First-principles data

Calculations on gallium replacing silicon at the Shockley partial of 30° character in cubic Si (Fd-3m) (Burgers vector 1/6⟨112⟩, line along ⟨110⟩, glide plane (111), core structure: glide set, with its core atoms paired along the line, one defect per 15.4 Å of line) with r²SCAN (remark: this method missed its lab check) yield a segregation energy to the dislocation for charge state -1, sign chosen so that positive means attraction of 0.24 eV. With HSE06 on r2SCAN geometries, we obtain for zinc interstitial at the Ga-core 30-degree Shockley partial in cubic GaAs (F-43m) (Burgers vector 1/6⟨112⟩, line along ⟨110⟩, glide plane (111), core structure: glide set, with its core atoms paired along the line, one defect per 16.0 Å of line) (remark: the same calculation in r2SCAN missed its lab check in Si; the core shifts or is rebuilt, so it depends on the defects' spacing) a segregation energy to the dislocation for charge state 0, sign chosen so that positive means attraction of 1.44 eV. Calculations on F in an interstitial site at the mixed dislocation with b = (1/2)⟨111⟩ and a 71° angle between line and Burgers vector in cubic W (Im-3m) (Burgers vector 1/2⟨111⟩, line along ⟨111⟩, glide plane (110), one defect per 8.2 Å of line) with r2SCAN on PBEsol geometries (remark: this method missed its lab check) yield a defect–dislocation interaction energy, with attraction counted as positive of 3.82 eV. Calculations on Si substituting for C at the Si core of a pure-edge Lomer dislocation in cubic SiC (F-43m) (Burgers vector 1/2⟨110⟩, line along ⟨110⟩, glide plane (001), core structure: 5/7 ring, one defect per 12.3 Å of line) with r²SCAN (remark: this method missed its lab check in Si; the crystal between the cell's cores is strongly sheared) yield a defect–dislocation interaction energy, attraction counted as positive, Fermi energy 0.34 eV above the valence band edge of 4.45 eV and a defect–dislocation interaction energy, attraction counted as positive, Fermi energy 1.66 eV above the valence band edge of 4.36 eV. Calculations on Ni on Ge's site at the 90° Shockley partial in Ge (Fd-3m) (Burgers vector 1/6⟨112⟩, line along ⟨110⟩, glide plane (111), core structure: glide set, with the double-period reconstruction, one defect per 16.1 Å of line) with r²SCAN (remark: this method missed its lab check in Si) yield a binding energy to the dislocation (positive = attractive) for a mid-gap Fermi level, charge state -2 at the core and -1 in the bulk of 0.87 eV, a segregation energy to the dislocation for charge state -1, sign chosen so that positive means attraction of 0.85 eV and a segregation energy to the dislocation for charge state -2, sign chosen so that positive means attraction of 1.08 eV. With HSE06 on r2SCAN geometries, we obtain for Mg on Al's site at the threading screw (c-type) dislocation in AlN (P63mc) (Burgers vector [0001], line along [0001], lowest core structure found, one defect per 10.0 Å of line) (remark: the same calculation in r2SCAN missed its lab check in Si) a defect–dislocation interaction energy, attraction counted as positive, Fermi energy 1.8 eV above the valence band edge of 2.19 eV and a defect–dislocation interaction energy, attraction counted as positive, Fermi energy 3.94 eV above the valence band edge of 1.91 eV. Calculations on Mg_Co at a basal <a>-type edge dislocation in hexagonal Co (P63/mmc) (Burgers vector 1/3⟨11-20⟩, line along ⟨1-100⟩, glide plane (0001), one defect per 8.7 Å of line) with r2SCAN on RPBE geometries (remark: this method missed its lab check in other metals; this method wrongly puts fcc cobalt below hcp) yield a defect–dislocation interaction energy, with attraction counted as positive of 0.46 eV. Calculations on interstitial C at the 1/2⟨110⟩ edge dislocation in Ir (Fm-3m) (Burgers vector 1/2⟨110⟩, line along ⟨112⟩, glide plane (111), one defect per 9.4 Å of line) with PBEsol (remark: the same calculation in r2SCAN missed its lab check in other metals) yield a defect–dislocation interaction energy, with attraction counted as positive of 1.61 eV. With r2SCAN on PBEsol geometries, we obtain for substitutional Co (Rh site) at the 1/2⟨110⟩ dislocation of 60° character in cubic Rh (Fm-3m) (Burgers vector 1/2⟨110⟩, line along ⟨110⟩, glide plane (111), one defect per 8.0 Å of line) (remark: this method missed its lab check in other metals; relaxed with another moment than this method's) a defect–dislocation interaction energy, with attraction counted as positive of 0.30 eV. With dielectric-dependent r2SCAN hybrid on r2SCAN geometries, we obtain for substitutional Ti on the Ga site at a pure-edge threading dislocation (b = a) in hexagonal GaN (P63mc) (Burgers vector 1/3⟨11-20⟩, line along [0001], glide plane (1-100), core structure: 5/7 ring, one defect per 10.4 Å of line) (remark: the same calculation in r2SCAN missed its lab check in Si; the core shifts or is rebuilt, so it depends on the defects' spacing) a segregation energy to the dislocation for charge state +1, sign chosen so that positive means attraction of 0.43 eV. With HSE06 on r2SCAN geometries, we obtain for nickel interstitial at the P-core 30-degree Shockley partial in cubic GaP (F-43m) (Burgers vector 1/6⟨112⟩, line along ⟨110⟩, glide plane (111), core structure: glide set, with its core atoms paired along the line, one defect per 15.4 Å of line) (remark: the same calculation in r2SCAN missed its lab check in Si; includes the potential of a charged line, which depends on the cell) a binding energy to the dislocation (positive = attractive) for a mid-gap Fermi level, charge state -1 at the core and 0 in the bulk of 1.01 eV. Calculations on V_Ti at the prism ⟨a⟩ edge dislocation (line along [0001]) in hexagonal Ti (P63/mmc) (Burgers vector 1/3⟨11-20⟩, line along [0001], glide plane (1-100), one defect per 9.2 Å of line) with PBEsol (remark: the same calculation in r2SCAN missed its lab check in other metals) yield a defect–dislocation interaction energy, with attraction counted as positive of 1.81 eV. Calculations on As on C's site at the Lomer edge dislocation in C (Fd-3m) (Burgers vector 1/2⟨110⟩, line along ⟨110⟩, glide plane (001), core structure: 5/7 ring, one defect per 10.1 Å of line) with r²SCAN (remark: this method missed its lab check in Si; the crystal between the cell's cores is strongly sheared) yield a defect–dislocation interaction energy, attraction counted as positive, Fermi energy 0.05 eV above the valence band edge of 4.98 eV and a defect–dislocation interaction energy, attraction counted as positive, Fermi energy 3.5 eV above the valence band edge of 6.63 eV. With PBEsol, we obtain for Sb_Ru at the prismatic ⟨a⟩ edge dislocation in hexagonal Ru (P63/mmc) (Burgers vector 1/3⟨11-20⟩, line along [0001], glide plane (1-100), one defect per 8.5 Å of line) (remark: the same calculation in r2SCAN missed its lab check in other metals) a defect–dislocation interaction energy, with attraction counted as positive of 1.97 eV. Calculations on 1/2⟨111⟩ edge dislocation with an C interstitial in cubic Mo (Im-3m) (Burgers vector 1/2⟨111⟩, line along ⟨112⟩, glide plane (110), one defect per 7.7 Å of line) with RPBE on PBEsol geometries (remark: the same calculation in r2SCAN missed its lab check in other metals) yield a defect–dislocation interaction energy, with attraction counted as positive of 1.52 eV.